formula & symmetry & method & remark & bulk modulus divided by modulus of rigidity & v_l [km/s] & transverse wave speed c_T [km/s] & average sound velocity [km/s] & Debye temperature (Θ_D) [K] & minimum lattice thermal conductivity κ_min [W/m·K] \\
\hline
La2AgCuO2Te2 & No. 115 & DFT-r2SCAN & - & 4.13 & 3.60 & 1.54 & 1.74 & 186 & 0.48 \\
Sr2CuO2Se & No. 123 & DFT-r2SCAN & - & 1.80 & 5.06 & 2.86 & 3.18 & 363 & 0.88 \\
KMgCl3 & No. 127 & DFT-r2SCAN & - & 1.78 & 5.16 & 2.93 & 3.25 & 335 & 0.73 \\
La3Pd2Sn4 & No. 12 & DFT-r2SCAN & metallic, and in good metals electrons carry most of the heat & 2.34 & 3.89 & 2.03 & 2.27 & 226 & 0.50 \\
CaBi2PdO6 & R3 & DFT-r2SCAN & - & 4.49 & 4.03 & 1.67 & 1.89 & 233 & 0.70 \\
Ca3In2Ga & No. 164 & DFT-r2SCAN & metallic, and in good metals electrons carry most of the heat & 1.62 & 4.08 & 2.37 & 2.63 & 261 & 0.55 \\
Ca2BiIrO6 & P21/c & DFT-r2SCAN & - & 2.80 & 5.24 & 2.58 & 2.89 & 365 & 1.0 \\
Ca2LaRuO6 & No. 7 & DFT-r2SCAN & - & 2.25 & 6.56 & 3.46 & 3.87 & 487 & 1.3 \\